First-principles data

Ir5Al6 (C2/m) by r2SCAN => DOS within ~0.4 eV of EF 0.237 states/eV per atom
(112̄0)-oriented Ge₅SSe₃Te surface (R3m, rhombohedral), 7.9 Å thick film by BLYP => E_vac − E_CBM 3.65 eV
α-As₂Te₃ (C2/m, monoclinic), substitutional tungsten on the arsenic site (6-fold site), 1/12 substitution by HSE06 (remark: doubtful: it includes the strain energy of another functional's geometry) => substitution energy 0.71 eV
ScAsSe (Pnma), N substituting for Se, 1 in 8 by r2SCAN => lattice parameter a 6.686 Å, unit-cell parameter b 3.587 Å, c 10.24 Å, doped-site bond distance d_avg, averaged over the 7 nearest neighbours 2.664 Å, ΔV/V (per-atom volumes) 3.373 %
WMoIrRh intermetallic (Pmmm, orthorhombic), neutral iridium-site vacancy, 32-atom cell, μi = μi(pure element) by r2SCAN+SOC => E_f 4.05 eV
TaPd₂Cu intermetallic (I4/mmm, tetragonal), neutral copper-on-palladium antisite, periodic cell with 32 atoms by r2SCAN => DOS within ~0.4 eV of EF 0.563 states/eV per atom
scandium platinum silicide ScPt₂Si (Cmcm, orthorhombic), (110) surface plane, 6.9 Å thick film by PBEsol => DOS within ~0.2 eV of EF 0.581 states/eV per atom
HfAg₄ intermetallic (I4/mmm, tetragonal) by SOGGA => DOS within ~0.4 eV of EF 0.514 states/eV per atom